diamond-cubic Ge (Fd-3m), Bi on Ge's site next to P on Ge's site, in its lowest form at each charge
functional: HSE06 hybrid DFT
remark: the pair may not be bound
isotropic principal value of the elastic dipole (positive if it expands the crystal) (charge +2, Fermi level at the valence band top): 6.8 eV